Compound & Symmetry & Case & Theory & Result \\
\hline
Ru2Cu & P4/mmm & in the unit cell of Al2Cu & DFT-PBE & total magnetic moment per atom 0.00 Bohr magnetons per atom \\
La2Au4AgGa & R-3m & - & DFT (r2SCAN) & mean density of states in a window of roughly ±0.2 eV centred on EF 0.471 states/eV per atom \\
ZnSiO3 & R32 & under uniaxial strain of +2.4% in the [0001] direction & DFT (LDA) & conduction-band effective mass 0.33 mₑ \\
ZrTiSe4 & - & freestanding sheet, in-plane strain: -1.6%, biaxial & PET-OMat-S (machine-learned potential) & lowest zone-center optical phonon frequency (negative if imaginary) -61.19 cm^-1 \\